Computed values

According to r2SCAN+D3(BJ), TaW2S4Se2 in Cm has a unit cell dimension a of 12.58 Å, a b of 3.270 Å and a c-axis length of 9.794 Å.